DFT results

HfZrGe2As2 (P4mm) by DFT (PBEsol) → lattice constant a 3.644 Å, lattice constant c 8.227 Å, density 8.587 g/cm³, mean distance to the nearest neighbour 2.686 Å
AlB3P4 (R3m) by r2SCAN meta-GGA → lattice constant a 3.349 Å, lattice constant c 33.73 Å, density 2.787 g/cm³, mean distance to the nearest neighbour 2.007 Å
zircon-type ScVO4 (I41/amd) by r2SCAN meta-GGA → lattice constant a 6.780 Å, lattice constant c 6.117 Å, density 3.777 g/cm³, mean distance to the nearest neighbour 1.773 Å [observed: a = 6.775, c = 6.136 Å (zircon), density 3600 kg/m³]
In2GaP2Sb (I-4m2), at 0.5 GPa by r2SCAN meta-GGA → lattice constant a 4.201 Å, lattice constant c 17.94 Å, density 5.068 g/cm³, mean distance to the nearest neighbour 2.532 Å, shortest distance from Sb to its first shell of neighbours 2.753 Å, longest distance from Sb to its first shell of neighbours 2.753 Å
La2YO3 (P-3m1) by r2SCAN meta-GGA → lattice constant a 3.514 Å, lattice constant c 8.958 Å, density 7.187 g/cm³, mean distance to the nearest neighbour 2.441 Å, shortest distance from O to its first shell of neighbours 2.346 Å, longest distance from O to its first shell of neighbours 2.699 Å
Mo2CrMn3 (R-3m) by r2SCAN meta-GGA → lattice constant a 4.738 Å, lattice constant c 11.41 Å, density 9.181 g/cm³, mean distance to the nearest neighbour 2.470 Å, shortest distance from Cr to its first shell of neighbours 2.342 Å, longest distance from Cr to its first shell of neighbours 2.342 Å
GeSi5N8 (F-43m) by r2SCAN meta-GGA → lattice constant a 7.810 Å, density 4.534 g/cm³, mean distance to the nearest neighbour 1.832 Å, shortest distance from Ge to its first shell of neighbours 1.846 Å, longest distance from Ge to its first shell of neighbours 1.846 Å
Al8P5Sb3 (Pm), +0.75% biaxial strain in the (010) plane by HSE06 hybrid DFT → lattice constant a 6.674 Å, lattice constant b 4.017 Å, lattice constant c 14.14 Å, density 3.223 g/cm³, mean distance to the nearest neighbour 2.435 Å, shortest distance from Sb to its first shell of neighbours 2.590 Å
scheelite YNbO4 by r2SCAN meta-GGA → lattice constant a 5.198 Å, lattice constant c 10.98 Å, density 5.502 g/cm³, mean distance to the nearest neighbour 1.951 Å, shortest distance from O to its first shell of neighbours 1.873 Å, longest distance from O to its first shell of neighbours 1.873 Å [observed: a = 5.16, c = 10.91 Å (scheelite), density 5.7 g/cm³ (fergusonite, tetragonal, natural mineral)]
HfTa2Nb3C6 (P4/mmm) by r2SCAN meta-GGA → lattice constant a 3.184 Å, lattice constant c 13.47 Å, density 10.84 g/cm³, mean distance to the nearest neighbour 2.233 Å
BaAg2TiF8 (P2/m), +0.75% biaxial strain in the (100) plane by r2SCAN meta-GGA → lattice constant a 4.497 Å, lattice constant b 7.665 Å, lattice constant c 5.550 Å, density 4.824 g/cm³, mean distance to the nearest neighbour 2.106 Å, strain normal to the (100) plane -0.560 %
Cs3RbLi2P2 (Pm) by r2SCAN meta-GGA → lattice constant a 6.562 Å, lattice constant b 6.312 Å, lattice constant c 7.013 Å, density 3.363 g/cm³, mean distance to the nearest neighbour 3.026 Å, β of the conventional cell 107.8 °